PBEsol run on NaRuO₃ [R3̄c] (remark: not the ground state; doubtful) finished: volume = 10.7 Å³/atom
r2SCAN run on Pb₂RuTaO₆ [P4/mmm] finished: theoretical band gap = 0.00 eV
r2SCAN+D3(BJ)-ATM run on Ba2Li6In [P-3m1], +3% uniaxial strain along [0001] finished: volume = 28.9 Å³/atom
r2SCAN run on Mo₁₀B₄AsP [I422], under uniaxial strain of +1% in the [100] direction finished: volume = 12.6 Å³/atom
r2SCAN run on Pd₃InSn₂ [P6̄m2], 4 GPa finished: volume = 19.8 Å³/atom
optB86b-vdW run on WMoS₃Se, free-standing 2D crystal (remark: doubtful) finished: ionization energy = 6.03 eV
MVS run on CrN [I4/mmm] finished: net moment = 0.00 μB/atom
LDA+SOC run on wurtzite GaAs, under biaxial strain of +1.5% in the (112̄0) plane finished: theoretical band gap = 0.00 eV; vs expt.: unstrained GaAs (phase not stated): band gap 1.42 eV (crystalline material)
rVV10 run on VMnSe5 [P21/m] finished: net moment = 0.56 μB/atom
OFR2 run on ZnNi₃S₄ [P4̄3m] finished: volume = 16.1 Å³/atom
GW (G₀W₀@PBE) run on Zn₂SnHfO₆ [R3] finished: theoretical band gap = 4.31 eV
PBEsol run on YTiCu₆ [Pmm2] finished: density of states within about 0.2 eV of the Fermi level = 0.625 states/eV per atom, shear modulus (Hill average) = 39.20 GPa, Young's modulus (Hill average) = 105.9 GPa, Poisson's ratio (Hill average) = 0.351, longitudinal speed of sound in a polycrystal = 4.720 km/s, transverse speed of sound in a polycrystal = 2.262 km/s
HSE06+BSE run on MgTl₂CdF₆ [P4/mmm], 6 GPa finished: refractive index at 589 nm with excitons = 1.924
r2SCAN+SOC run on hexagonal SrNiO3 [P63/mmc] finished: hole mass (harmonic mean over directions) = 3.702 m_e
PET-OMat-S (machine-learned potential) run on Cr4Mo3 [C2/m], +0.75% biaxial strain in the (001) plane finished: energy relative to the unstrained cell = 1.879 meV/atom, mean in-plane stress, positive in tension = 2.963 GPa
WC run on K₂O, free-standing 2D crystal, fixed Tl₂O cell finished: lowest optical phonon at the zone centre (negative if imaginary) = 139.6 cm⁻¹
r2SCAN+rVV10 run on C₁₆Co₃CrNO₁₄ [P2₁/m] finished: lattice constant a = 8.656 Å, lattice constant b = 10.51 Å, lattice constant c = 11.41 Å, density = 2.109 g/cm³, mean distance to the nearest neighbour = 1.224 Å, β of the conventional cell = 90.31 °
MACE-MPA-0 (machine-learned potential) run on ZrMnSb [P4/nmm] (remark: doubtful: it relaxed to a cell whose proportions differ from the given one's by over 8%; without LO-TO splitting) finished: top optical phonon = 220 cm-1
rSCAN run on PbSi₃ [Pmmn] finished: theoretical band gap = 0.00 eV
r2SCAN+D3(BJ) run on C₂H₄S₂ [Pna2₁] finished: mean electron mass = 2.35 m_e
SevenNet-l3i5+D3(BJ) (machine-learned potential) run on In₄GaN₅ [I4̄] finished: volume = 14.9 Å³/atom
N12 run on PdPt₂NiGe₂ [P3m1], 4.5 GPa finished: density of states within about 0.2 eV of the Fermi level = 0.424 states/eV per atom
HSE06 run on Ca2BiInS5 [Cmc21] finished: theoretical smallest direct gap = 2.798 eV
PBE0@PBE run on CdTeO₄ [Pmn2₁] finished: theoretical smallest direct gap = 3.554 eV